DFT results

monoclinic Y2In3PaTe6 (space group C2/m) by r2SCAN+rVV10 → volume per atom 33.5 A^3/atom
rhombohedral CsCo2RhCl8 (space group R-3) by HSE → largest sphere-integrated Co moment magnitude 2.57 μ_B
monoclinic Y2Ru2B2C (space group C2/m) by r²SCAN → elastic constant C46 3.1 GPa
Y6IrBr10 (space group P-1) by HSE → calculated direct band gap 0.58 eV
orthorhombic Nb3N (space group Pnma) by r²SCAN → ⟨V_Bader⟩(Nb) 16.9 Å3, ⟨V_Bader⟩(N) 9.8 Å3
cubic Ag2AuGe (space group F-43m) by r²SCAN → Fermi-level DOS projected onto Ag 4d orbitals (per eV per Ag atom) 0.036, Fermi-level DOS projected onto Au 5d orbitals (per eV per Au atom) 0.063, Fermi-level DOS projected onto Ge 4s orbitals (per eV per Ge atom) 0.022, Fermi-level DOS projected onto Ge 4p orbitals (per eV per Ge atom) 0.40
orthorhombic Pa5CN4 (space group Immm) by r²SCAN → calculated bandgap energy 0.00 eV
tetragonal LaAgGa3 (space group I-4m2) by r²SCAN → bulk modulus 82 GPa
monoclinic C10H14N2O8P2Zn2 (space group P21/c) by r2SCAN+rVV10 → m*_h,b 40 mₑ
hexagonal Hf6AlSn2 (space group P-62m) by r²SCAN → CIELAB lightness 79, CIELAB a* -1, colour coordinate b* 12, chroma C* 12
Th2Zn17 (space group R-3m) by r²SCAN → total DOS at the Fermi energy calculated with SOC 0.21 per eV per atom
cubic K4AgCu3F12 (space group Im-3m) by r²SCAN → electron DOS effective mass 2.1 mₑ, electron effective density of states (Nc) at 300 K 7.5e+19 cm⁻³, energy offset of the next same-spin conduction band 0.16 eV, valence-band hole effective mass 0.65 mₑ, m_h* (DOS) 2.4 mₑ, valence-band effective DOS at 300 K 9.3e+19 cm⁻³
monoclinic Nb4Te17I4 (space group C2/c) by r2SCAN+rVV10 → nearest-neighbour Nb–Te distance 2.75 Å, smallest tellurium–tellurium separation d_min 2.75 Å, nearest-neighbour Te–I distance 3.15 Å
monoclinic Hf4MnCuP2 (space group Pm) by r²SCAN → electric field gradient (EFG) V_zz at manganese nuclei 4.54 ×10²¹ V/m², Mn-site field-gradient asymmetry parameter 0.47, magnitude of C_Q(Mn) 36.2 MHz, highest ν_NQR(Mn) 10.4 MHz, electric field gradient (EFG) V_zz at copper nuclei 3.74 ×10²¹ V/m², Cu-site field-gradient asymmetry parameter 0.93
tetragonal Ca4AuIn3 (space group P4/mmm) by r²SCAN → average Bader charge of Ca 1.33 e, average Bader charge of Au -1.55 e, average Bader charge of In -1.25 e
monoclinic CsGaTiO4 (space group Cm) by r2SCAN + SOC → r2SCAN-calculated gap including spin-orbit effects 4.51 eV